Simulation summary

## Cu$_{2}$GeS$_{4}$Sr (P3$_{2}$21, no. 154)
Boltzmann equation in the hybrid HSE06 results
κ$_{C}$/(κ$_{P}$ + κ$_{C}$) at 300 K (phonon BTE, HSE06): 16.01 %
ratio of κ$_{L}$ along the most conductive direction to that along the least conductive at 300 K (Boltzmann transport, HSE06): 1.13
smallest principal value of the HSE06 BTE lattice thermal conductivity tensor at 300 K: 1.22 W m-1 K-1
mode-averaged relative phonon linewidth ⟨Γ/ω⟩ (HSE06 + BTE, 300 K): 5.01 %
orientation-averaged phonon thermal conductivity at 300 K calculated with the HSE06 hybrid functional: 1.32 W m-1 K-1